Calculated properties

r²SCAN+rVV10 gives the lithium rhenium bromide Li₂ReBr₆ [P3̄1m, No. 162] (remark: not the ground state) a single-crystal elastic constant C44 of 3.70 GPa, a maximum local spin moment of 2.199 Bohr magnetons and a Voigt-Reuss-Hill Poisson ratio ν_VRH of 0.267.